Computed values

Crystal	Space group	Functional	Volume-normalized absorption cross section of a small nanosphere in water (400–700 nm) [μm²/μm³]	Volume-normalized absorption cross section of a small nanosphere in water (700–1350 nm) [μm²/μm³]
ZrGe2	Cmcm, No. 63	r²SCAN	10	3.6